Q: What does revPBE give for a (001)-oriented NiAl4 surface (I4/m) (7.7-Å-thick slab) (remark: doubtful)?
A: The density of states within about 0.2 eV of the Fermi level is 0.281 states/eV per atom.

Q: What does PBE+D3(BJ) give for Hg2TeSe (P-4m2)?
A: The volume is 32 Å³/atom.

Task: estimate the PBEsol+D3 result for a (10-10)-oriented InAlO3 surface (P63/mmc) (5.6-Å-thick slab).
Answer: electron affinity 4.6 eV

Task: estimate the r²SCAN result for a (001)-oriented Si-III surface (film thickness: 10.0 Å, termination: H).
Answer: electron affinity 3.8 eV

Q: What does GGA-PBEsol give for Si substituting for Al in ScZnAlO4 (R3m) (1 in 4)?
A: The computed widest gap near the Fermi level is 2.957 eV and the computed gap between filled and empty levels is 0.000 eV.

Q: What does DFT-LDA give for a (0001)-oriented beta-Si3N4 surface (P63/m) (4.4-Å-thick slab)?
A: The computed smallest direct gap is 1.353 eV.
Experimentally, bulk Si3N4 (γ, spinel, Fd-3m) has a band gap of 5.05 eV.

Task: estimate the PBE+D3 result for a 2D slab of AsSbSe2Te (R3m) (1 ML) (remark: doubtful: it includes the strain energy of another functional's geometry).
Answer: formation energy 0.0 eV/atom

Task: estimate the r2SCAN+rVV10 result for Ge2SeTe (Pmc21).
Answer: volume 26 Å³/atom

Q: What does HSE03 give for In4S4TeSe (P1) (remark: doubtful: it includes the strain energy of another functional's geometry)?
A: The energy of mixing from In2S2Se and In2S2Te in the C2 structure is 2.593 meV/atom.

Q: What does AM05 give for the (001) surface of rock-salt ScN (Fm-3m) (15.7 Å film)?
A: The work function is 3.6 eV.

Q: What does DFT-LDA give for a (001)-oriented film of MgO (with a thickness of about 8 Å)?
A: The electron affinity is 1.8 eV.

Task: estimate the GGA-PBEsol result for the neutral C interstitial (C(i)) in alpha-Al (periodic cell with 36 atoms).
Answer: density of states within about 0.4 eV of the Fermi level 0.411 states/eV per atom

Task: estimate the GGA-PBE result for Sn2SSe (Pmc21).
Answer: computed band gap 0.6 eV

Q: What does DFT-LDA give for Al2PAs (R3m)?
A: The computed band gap is 1.3 eV.

Q: What does GGA-PBE give for the (110) surface of Cd2V2O7 (C2/m) (11.1 Å film)?
A: The electron affinity is 4.6 eV.

Task: estimate the GGA-PBE result for a neutral Si antisite on the Pt site (Si(Pt)) in Pt2Si3 (P63/mmc) (periodic cell with 30 atoms).
Answer: mean outward shift of the defect site's first shell of neighbours 0.047 Å and largest shift of a host atom 0.338 Å

Task: estimate the PBE+D3(BJ) result for a 2D slab of TaAsCl (R3m) (3 ML).
Answer: density of states within about 0.2 eV of the Fermi level 0.502 states/eV per atom

Q: What does PBE+D3(BJ) give for a 2D slab of Pt3S2Se4 (C2/m) (2 ML)?
A: The electron affinity is 4.6 eV.

Q: What does GGA-PBEsol give for the (010) surface of Sn2SiGe3 (Cm) (4.2 Å film, hydrogen-capped)?
A: The electron affinity is 3.2 eV.

Task: estimate the DFT-LDA result for a neutral vacancy on the S sublattice (V(S)) (4-fold site) in covellite CuS (36-atom supercell, S-rich conditions) (remark: doubtful: it includes the strain energy of another functional's geometry).
Answer: formation energy 2.1 eV

Q: What does r2SCAN+rVV10 give for a 2D slab of GeSb2Te4 (R3m) (1 ML)?
A: The computed band gap is 0.5 eV.

Task: estimate the GGA-PBE result for a (110)-oriented rocksalt ZrC surface (Fm-3m) (5.0-Å-thick slab).
Answer: mean distance to the nearest neighbour 2.290 Å, distance between the film's outermost nuclei 3.192 Å and shortest distance between two atoms 2.273 Å

Task: estimate the PET-OMat-S (machine-learned potential) result for TaNbN2 (P-6).
Answer: elastic constant C44 182.8 GPa, Poisson's ratio (Hill average) 0.259, longitudinal speed of sound in a polycrystal 6.957 km/s, transverse speed of sound in a polycrystal 3.969 km/s and elastic Debye temperature 578.6 K

Task: estimate the r²SCAN result for a 2D slab of sudovikovite (PtSe2) (3 ML).
Answer: ionization potential 5.1 eV